Calculated properties

the gas-phase dissociative electron attachment e⁻ + Pt(MeCp)HMe2 → PtHMe2⁻ + MeCp
functional: r2SCAN-D4//ωB97X-D3(BJ)
remark: not checked against measurements
thermochemical threshold energy at 0 K: 1.30 eV

gas-phase dissociative ionization e⁻ + MnCp(CO)2(OH2) → MnCp(CO)2 + H2O⁺ + 2 e⁻
functional: B2GP-PLYP-D3(BJ)//ωB97X-D3(BJ)
remark: not checked against measurements; the double hybrid and the other functionals disagree; a ground state's spin is unsure; spin-contaminated
thermochemical threshold energy at 0 K: 13.73 eV

gas-phase ion-pair formation e⁻ + V(NMe2) → V⁻ + NMe2⁺ (rearranged) + e⁻
functional: B2GP-PLYP-D3(BJ)//ωB97X-D3(BJ)
remark: not checked against measurements
thermochemical threshold energy at 0 K: 8.21 eV

gas-phase DEA channel Mn(NH2)(CO)3 + e⁻ → Mn(NH2)(CO)2⁻ + CO
functional: ωB97M-V//ωB97X-D3(BJ)
remark: not checked against measurements; unsure, as CCSD(T) disagrees; the double hybrid and the other functionals disagree; a ground state's spin is unsure; spin-contaminated
thermochemical threshold energy at 0 K: -0.29 eV

gas-phase dissociative electron attachment e⁻ + Zn(Me-amd) → Zn + Me-amd⁻, Me-amd: N,N'-dimethylacetamidinato
functional: CCSD(T)//ωB97X-D3(BJ)
remark: not checked against measurements
thermochemical threshold energy at 0 K: -0.35 eV

the gas-phase dissociative electron attachment e⁻ + ZnCl2(NHMe2) → ZnCl2⁻ + HNMe2
functional: CCSD(T)//ωB97X-D3(BJ)
remark: not checked against measurements
thermochemical threshold energy at 0 K: 0.15 eV

gas-phase dissociative ionization e⁻ + Ta(NMe2) → Ta + NMe2⁺ (rearranged) + 2 e⁻
functional: ωB97M-V//ωB97X-D3(BJ)
remark: not checked against measurements; an atom's spin-orbit lowering may be too small
thermochemical threshold energy at 0 K: 9.16 eV

the gas-phase dissociative electron attachment e⁻ + Al(EtCp)Me2 → Al(EtCp)Me⁻ (rearranged) + CH3
functional: CCSD(T)//ωB97X-D3(BJ)
remark: not checked against measurements
thermochemical threshold energy at 0 K: 2.16 eV

Cr(CO)4(NH3)⁻ + CO⁺ ion-pair channel of gas-phase Cr(CO)5(NH3) under electron impact
functional: ωB97M-V//ωB97X-D3(BJ)
remark: not checked against measurements
thermochemical threshold energy at 0 K: 14.69 eV

gas-phase dissociative electron attachment e⁻ + Zn(dmp)2 → Zn(dmp)⁻ (rearranged) + dmp, dmp: 3-dimethylaminopropyl
functional: B2GP-PLYP-D3(BJ)//ωB97X-D3(BJ)
remark: not checked against measurements
thermochemical threshold energy at 0 K: 2.86 eV

gas-phase ion-pair formation e⁻ + GaMe3(NCMe) → GaMe3⁻ + MeCN⁺ + e⁻, NCMe: acetonitrile
functional: CCSD(T)//ωB97X-D3(BJ)
remark: not checked against measurements
thermochemical threshold energy at 0 K: 12.72 eV

gas-phase dissociative ionization e⁻ + Ti(NHtBu)(OMe)3 → Ti(NHtBu)(OMe)2 + OCH3⁺ (rearranged) + 2 e⁻
functional: r2SCAN-D4//ωB97X-D3(BJ)
remark: not checked against measurements
thermochemical threshold energy at 0 K: 11.55 eV